{"formula": "NaSrIrCl₆", "sg": "P3̄1c, #163", "xc": "r2SCAN+rVV10", "electric field gradient Vzz at Na [×10²¹ V/m²]": 0.067, "ηQ(Na)": 0.00, "Na NQCC (absolute value) [MHz]": 0.169, "highest-frequency Na NQR line [MHz]": 0.085, "electric field gradient Vzz at Sr [×10²¹ V/m²]": 4.25, "ηQ(Sr)": 0.00}
{"formula": "bismuth iodide", "sg": "P3̄1m, #162", "xc": "r2SCAN+rVV10 shifted to the HSE06 gap", "index of refraction at 589 nm for light polarized perpendicular to the c-axis": 2.99, "refractive index along the c axis at 589 nm": 2.87, "experiment": "BiI3 (R-3): refractive index = 2.48 (single crystal, in the basal plane), refractive index = 2.26 (single crystal, along c)"}
{"formula": "Rb₂TlSbF₆", "sg": "R3, #146", "xc": "r2SCAN", "CBM effective mass [m₀]": 0.83}
{"formula": "Rh₂ZnB", "sg": "R3m, #160", "xc": "r2SCAN", "bare intraband plasma frequency ħω_p [eV]": 6.10, "minimum Drude plasma frequency over polarization directions [eV]": 6.02, "lowest plasmon frequency [eV]": 13.12, "LSPR quality factor −ε′/ε″ (λ = 633 nm)": 0.08, "opaque-surface solar absorptance α_sol [%]": 42, "daylight transmission at 10 nm thickness [%]": 35}
{"formula": "SrNiPdP₂", "sg": "I4̄m2, #119", "xc": "r2SCAN", "Sr-4d N(EF) per eV per Sr atom": 0.25, "Ni-3d N(EF) per eV per Ni atom": 0.76, "Pd-4d N(EF) per eV per Pd atom": 0.30, "P-3p N(EF) per eV per P atom": 0.31}
{"formula": "BaIr2GeB", "sg": "I4mm", "xc": "r2SCAN", "imaginary part of the interband dielectric function at 3 eV": 9.2, "imaginary part of the interband dielectric function at 5 eV": 6.3}
{"formula": "CaAgO₂", "sg": "Cmme, #67", "xc": "r2SCAN", "average volume per atom [Å3/atom]": 13.3}
{"formula": "RbCoScS₃", "sg": "P2₁/m, #11", "xc": "r2SCAN", "formation energy relative to the convex hull [meV/atom]": 5, "cohesive energy (E_coh) [eV/atom]": 4.55, "calculated density [g/cm³]": 3.25}
{"formula": "Mn2TiTe4", "sg": "C2/m", "xc": "HSE06", "calculated E_gap [eV]": 0.00}
{"formula": "Sr₃P₃O₁₀Cl", "sg": "Pnma, #62", "xc": "r2SCAN", "P–O nearest-neighbor distance [Å]": 1.49, "Sr–O nearest-neighbor distance [Å]": 2.55, "Sr–Cl nearest-neighbor distance [Å]": 2.92}
{"formula": "LaPd₃Rh₄O₁₂", "sg": "Im3̄, #204", "xc": "HSE06", "magnitude of the largest Rh magnetic moment within atomic spheres [μ_B]": 0.34}
{"formula": "Dy₃Ru₄Al₁₂", "sg": "P6₃/mmc, #194", "xc": "r2SCAN", "DOS at EF [per eV per atom]": 0.39}